DFT results

## non-crystalline Ga-Zn oxide of metal composition Ga:Zn = 1:2, Zn atom (bonded to 3 O and 1 H; to 3 O without the defect; 1.79 Å from the defect) at interstitial H (charge -1; as H on metal; nearest metals Zn at 1.7 Å, Zn at 1.8 Å, Zn at 1.9 Å, Zn at 2.6 Å and Zn at 3.3 Å)
LAK on r2SCAN geometries results
remark: such values missed their lab check; a learned potential made the glass; usually not the lowest form at this charge
⁶⁷Zn quadrupolar coupling constant C_Q: 22.2 MHz

## amorphous Ga-Zn oxide (Ga:Zn = 1:5), Zn atom (bonded to 4 O; 3.89 Å from the defect) at an O vacancy holding two H (charge 0; as two H on metals; the missing O was bonded to 2 Ga and 1 Zn; nearest metals Ga at 1.8 Å, Zn at 2.0 Å, Ga at 2.8 Å, Zn at 3.2 Å and Zn at 3.3 Å)
r²SCAN results
remark: such values missed their lab check; a learned potential made the glass; includes a lasting rearrangement of the glass
⁶⁷Zn quadrupolar coupling constant C_Q: 23.4 MHz
EFG asymmetry parameter η: 0.28

## non-crystalline In-Zn oxide of metal composition In:Zn = 1:2, Zn atom (bonded to 5 O; 3.78 Å from the defect) at an O vacancy holding one H (charge +1; as H on metal; the missing O was bonded to 2 In and 2 Zn; nearest metals Zn at 2.0 Å, In at 2.1 Å, Zn at 2.1 Å, In at 2.5 Å and Zn at 2.9 Å)
LAK on r2SCAN geometries results
remark: such values missed their lab check; a learned potential made the glass
⁶⁷Zn quadrupolar coupling constant C_Q: 18.6 MHz

## amorphous 5:1:6 indium-gallium-zinc oxide, Zn atom (bonded to 4 O; 2.09 Å from the defect) at an O vacancy (charge +2; the missing O was bonded to 4 Zn; nearest metals Zn at 2.0 Å, Zn at 2.1 Å, Zn at 2.1 Å, Zn at 2.3 Å and Ga at 3.3 Å)
r²SCAN results
remark: such values missed their lab check; a learned potential made the glass
⁶⁷Zn quadrupolar coupling constant C_Q: 27.6 MHz
EFG asymmetry parameter η: 0.27